Simulation summary

GGA-PBEsol run on RbKBa2Sb2 (P-6m2) finished: formation energy = -0.82 eV/atom
PET-OMat-S (machine-learned potential) run on Ti4TaCrC4 (P3m1) finished: formation energy = -0.56 eV/atom
GGA-PBEsol run on GeIrF6 (P-3) finished: formation energy = -1.73 eV/atom
r²SCAN run on MnGaAl2 (I4/mmm) (remark: doubtful: it includes the strain energy of another functional's geometry) finished: formation energy = -0.16 eV/atom
PET-MAD-S 1.6 (machine-learned potential) run on PdPtB (Cm) finished: formation energy = -0.30 eV/atom
r²SCAN+D3(BJ)+SOC run on C26H16Te2 (P21/c) (remark: doubtful: it includes the strain energy of another functional's geometry) finished: formation energy = 0.03 eV/atom
BEEF-vdW run on La4PdCuZn2 (P-6m2) finished: formation energy = -0.32 eV/atom
r²SCAN+rVV10 run on PdS2Br6 (P-1) (remark: doubtful: it includes the strain energy of another functional's geometry) finished: formation energy = -0.39 eV/atom
GGA-PBEsol run on VRuCoSi3 (Pmm2) finished: formation energy = -0.43 eV/atom
RPA@PBEsol run on CoNi2Zn (P4/mmm) (remark: doubtful: it includes the strain energy of another functional's geometry) finished: formation energy = -0.10 eV/atom
MS2 run on Pb3H4Br2 (P-3m1) (remark: doubtful: it includes the strain energy of another functional's geometry) finished: formation energy = 0.02 eV/atom
r²SCAN run on GaBN2 (P3m1) finished: formation energy = -0.50 eV/atom
SevenNet-l3i5 (machine-learned potential) run on SrLaO4 (C2/m), C2/m order with 54% unlike pairs finished: formation energy = -2.36 eV/atom
r²SCAN+rVV10 run on IrNi3Au6Al2 (P3m1) finished: formation energy = 0.00 eV/atom
r²SCAN+rVV10 run on Ni8Li (I4/mmm) finished: formation energy = 0.05 eV/atom
r²SCAN run on ordered Sn0.25Ge0.75 (I-42d) finished: formation energy = 0.03 eV/atom